diamond cubic silicon (space group Fd-3m), point defect Ti_i, charge 0, spin 1, about C3v symmetry, nucleus: Ti with 10 Si at 2.43 to 2.78 Å, part of the defect and with the most spin | PBEsol on HSE06 geometries (remark: transition-metal guests' couplings missed their lab check; the ground state is unsure; the orbital term is left out, and may be large) | ⁴⁷Ti anisotropic hyperfine coupling b (A∥ = a + 2b) 1.75 MHz
wurtzite aluminum nitride (space group P63mc), point defect Ti_Al, charge -1, spin 1, about C3v symmetry, nucleus: Ti with 4 N at 2.07 to 2.22 Å, part of the defect and with the most spin | HSE06 (remark: transition-metal guests' couplings missed their lab check; the orbital term is left out, and may be large) | ⁴⁷Ti anisotropic hyperfine coupling b (A∥ = a + 2b) -4.38 MHz
monoclinic HfO2 (space group P21/c), Ti on Hf's site next to interstitial Li, charge -1, spin 1, about C1 symmetry, nucleus: Ti with 7 O at 2.09 to 2.38 Å and 1 Li at 2.31 Å, part of the defect and with the most spin | PBEsol on HSE06 geometries (remark: transition-metal guests' couplings missed their lab check; the orbital term is left out, and may be large) | ⁴⁷Ti anisotropic hyperfine coupling b (A∥ = a + 2b) -3.18 MHz